When tetragonal Cr₅W₃ (space group P4/mmm, No. 123) (at the lattice parameters of V₃Cr₅) is calculated with PBEsol, the lowest optical phonon at the zone centre (negative if imaginary) is 82.24 cm⁻¹.

We ran LDA on trigonal GeMg₄O₈Si (space group P3m1, No. 156) and found that its theoretical band gap is 3.94 eV.

When rhombohedral Al₂In₃PSb₄ (space group R3m, No. 160) is calculated with PET-OMat-S (machine-learned potential), the volume is 31.8 Å³/atom.

When tetragonal magnesium ditantalate (space group P4₂/mnm, No. 136) ((001)-plane biaxial strain: -3%) is calculated with PBEsol, the energy relative to the unstrained cell is 22.56 meV/atom and the mean in-plane stress, positive in tension is -10.87 GPa.

When Mg4ZnO5 (space group R-3m) is calculated with r²SCAN, the electron effective mass is 0.41 m_e.

When Co2Al2Si (space group P-3m1) is calculated with HISS, the theoretical band gap is 0.00 eV.

We ran vdW-DF2 on Ar (space group Pm-3n) (at 6 GPa) (remark: doubtful: the pseudopotential, basis or grid may have caused an error) and found that its lowest optical phonon at the zone centre (negative if imaginary) is -38.91 cm⁻¹.

We ran PBEsol on 3R-silver aluminium oxide and found that its lowest optical phonon at the zone centre (negative if imaginary) is 100.2 cm⁻¹, its mean lattice thermal conductivity at 300 K is 44.69 W/(m K), its lattice thermal conductivity across the c axis at 300 K is 47.11 W/(m K), its lattice thermal conductivity along the c axis at 300 K is 39.85 W/(m K) and its mean lattice thermal conductivity at 300 K with a single isotope of each element is 45.23 W/(m K).

We ran r²SCAN on rhombohedral CaCuZn₂ (space group R3m, No. 160) and found that its volume is 19.7 Å³/atom.

We ran RS-DDH on monoclinic BaMgO₆SrTe (space group Cm, No. 8) and found that its theoretical smallest direct gap is 5.044 eV.

When trigonal BaO₈PdV₂ (space group P3̄, No. 147) ((112̄0)-plane biaxial strain: +1%) is calculated with PBEsol, the theoretical band gap is 1.79 eV.

When tetragonal PtRu (space group P4/mmm, No. 123) (at the lattice parameters of CoPt) is calculated with PBEsol, the lowest optical phonon at the zone centre (negative if imaginary) is 207.0 cm⁻¹.

We ran MACE-MPA-0 (machine-learned potential) on rhombohedral Bi₄CdGa₄O (space group R3m, No. 160) and found that its volume is 29.3 Å³/atom.

When tetragonal Ag₄Au₂NbS₈Ta (space group P4̄m2, No. 115) ((001)-plane biaxial strain: -1%) is calculated with RS-DDH, the theoretical smallest direct gap is 2.919 eV.

We ran r²SCAN on tetragonal GeO₄Sn (space group I4̄m2, No. 119) ((001)-plane biaxial strain: +1%) and found that its theoretical smallest direct gap is 2.588 eV.

We ran TPSS on beta-SrCN2 (space group R-3m) (at 6 GPa) and found that its theoretical smallest direct gap is 4.463 eV.

We ran HSE06+D3(BJ) on rhombohedral indium(II) selenide (under 4.5 GPa pressure) and found that its volume is 25.5 Å³/atom.

When KF (space group Fm-3m) (+0.8% biaxial strain in the (111) plane) is calculated with r²SCAN, the lowest optical phonon at the zone centre (negative if imaginary) is 192.4 cm⁻¹.

When NbFe4 (space group I4/mmm) is calculated with rVV10, the magnetic moment is 1.60 μB/atom.

When trigonal AgS₂Sc (space group P3m1, No. 156) is calculated with LDA, the hole mass (harmonic mean over directions) is 0.416 m_e.

We ran PET-MAD-S 1.6 (machine-learned potential) on BaAuGaGe2 (space group I-4m2) and found that its volume is 22.6 Å³/atom.

When Ni2Al (space group Cmc21) is calculated with EAM (force field) (remark: without LO-TO splitting), the highest zone-center phonon is 387 cm-1.

When hexagonal KO₂Sc (space group P6₃/mmc, No. 194) is calculated with SCAN+rVV10, the formation energy is -3.14 eV/atom.

When LuSb2O4Cl (space group P4/mmm) is calculated with PBEsol, the elastic Debye temperature is 350.4 K.